First-principles data

Q: What does r2SCAN+rVV10 give for the hexagonal GaN(10-10)/ScAlCO(01-12) interface?
A: The work of separation is 1.49 J/m², the shortest distance across is 1.89 Å and the interface dipole is 0.514 eV.

Q: What does r2SCAN+rVV10 give for the PtGe(001)/HfW<sub>2</sub>(100) interface?
A: The work of separation is 4.19 J/m², the shortest distance across is 2.56 Å and the contact potential is 0.855 eV.

Q: What does r2SCAN+rVV10 give for the PtIn<sub>2</sub>(110)/Rb<sub>2</sub>PtS<sub>2</sub>(011) interface (remark: this method failed a lab check: work of separation)?
A: The work of separation is 0.446 J/m².

Task: estimate the r2SCAN+rVV10 result for the NaCl(100)/ScF<sub>3</sub>(100) interface.
Answer: work of separation 0.420 J/m², shortest distance across 2.25 Å and interface dipole -1.98 eV

Q: What does r2SCAN+rVV10 give for the Ni<sub>3</sub>Sn<sub>4</sub>(20-1)/LaCu<sub>2</sub>(10-11) interface?
A: The work of separation is 2.40 J/m², the shortest distance across is 2.45 Å and the contact potential is 1.29 eV.

Task: estimate the r2SCAN+rVV10 result for the CuAl<sub>2</sub>(110)/TiSi(001) interface, lattice match 3.
Answer: work of separation 2.28 J/m², shortest distance across 2.44 Å and contact potential 0.543 eV

Task: estimate the r2SCAN+rVV10 result for the Sr<sub>3</sub>BiN(110)/BaSnO<sub>3</sub>(110) interface.
Answer: work of separation 1.23 J/m², shortest distance across 2.45 Å and interface dipole -2.56 eV

Task: estimate the r2SCAN+rVV10 result for the Ca<sub>4</sub>As<sub>2</sub>O(001)/BaSe<sub>3</sub>(001) interface.
Answer: work of separation 0.993 J/m², shortest distance across 2.44 Å and interface dipole -2.00 eV